Calculated properties

Calculations on interstitial hydrogen atom at the 1/2⟨111⟩ edge dislocation in Fe (iron) [Im-3m, cubic] (slip vector 1/2⟨111⟩ on (110), line sense along ⟨112⟩, one defect per 7.0 Å of dislocation length) with RPBE yield a shortest bond length of H at the dislocation core of 1.77 Å, a Löwdin charge on H at the dislocation core of -0.28 e, a distance of the lowest-energy site from the dislocation core centre of 2.3 Å and an excess Voronoi cell volume at its preferred segregation site in the solute-free core of 13.4 %. With PBEsol, we obtain for H interstitial at a prismatic ⟨a⟩ edge dislocation in Ru (ruthenium metal) [P6_3/mmc, hexagonal] (1/3⟨11-20⟩(1-100) slip system, line direction ξ = [0001], 1 defect per 8.5 Å of line length) a shortest bond length of H at the dislocation core of 1.87 Å, a Löwdin charge on H at the dislocation core of -0.13 e, a distance of the lowest-energy site from the dislocation core centre of 2.5 Å and an excess Voronoi cell volume at its preferred segregation site in the solute-free core of 10.7 %. Calculations on 1/2⟨111⟩ screw dislocation with an H interstitial in W (tungsten) [Im-3m, cubic] (b = 1/2⟨111⟩, line direction ⟨111⟩, defect spacing of 8.2 Å along the line) with PBEsol yield a bulk value of the shortest H bond length of 1.83 Å and a Löwdin atomic charge on H (bulk) of -0.12 e. Calculations on positive (interstitial-type) Frank partial with an H interstitial in Si (silicon) [Fd-3m, cubic] (Burgers vector 1/3⟨111⟩, line along ⟨110⟩, fault plane (111), core structure: 5/7 ring, with every atom fourfold, one defect per 15.4 Å of line) with r²SCAN yield a nearest-neighbour distance of H in the bulk, charge state +1 of 1.59 Å and a Lowdin charge of H, bulk defect in charge state +1 of -0.11 e. Calculations on (0001) intrinsic stacking fault of type I2 with an H interstitial in Zr (zirconium) [P6_3/mmc, hexagonal] with r²SCAN yield a shortest interatomic distance from H at its lowest-energy position in the fault of 2.03 Å, a shortest interatomic distance to H at a site far from the fault of 2.016 Å and a relaxation volume far from the fault of 3.6 Å3. With RPBE, we obtain for H interstitial at a prismatic ⟨a⟩ edge dislocation in Co (cobalt) [P6_3/mmc, hexagonal] (1/3⟨11-20⟩(1-100) slip system, line direction ξ = [0001], 1 defect per 8.2 Å of line length) a bulk value of the shortest H bond length of 1.81 Å, a Löwdin atomic charge on H (bulk) of -0.26 e and a Hirshfeld-projected atomic moment of hydrogen at a bulk site, away from the dislocation of 0.01 μ_B. Calculations on H_N at the perfect basal screw dislocation in GaN (gallium(III) nitride) [P6_3mc, hexagonal] (Burgers vector 1/3⟨11-20⟩, line along ⟨11-20⟩, core structure: shuffle set, in the middle of a six-membered ring, one defect per 12.7 Å of line) with r²SCAN yield a shortest interatomic distance to H at the core in charge state +2 of 1.73 Å, a net atomic charge of H at the dislocation core from Löwdin population analysis, charge state +2 of -0.13 e, a distance from the dislocation core center to the most stable site, q = +2 of 2.4 Å and an excess Voronoi volume of its most stable site in the clean dislocation core, for charge state +2 of 0.4 %.